Calculated properties

| formula | symmetry | case | functional | remark | E_surf [J/m2] |
|---|---|---|---|---|---|
| monoclinic IrO₆PdSr₂ (100) surface | C2/m | Sr-terminated, with O beneath | r2SCAN meta-GGA | The ionisation energy lies outside the usual range, so it may be wrong | 1.38 |
| Ba2MgTeO6 | Fm-3m | (110) surface, ending in 2 O over Ba2MgTeO2 | r2SCAN meta-GGA | - | 1.25 |